Formula, Symmetry, Case, Functional, IP [eV]
HfWO4, I41md, "(110) surface, 4.8 Å film", r²SCAN+D3(BJ)-ATM, 4.50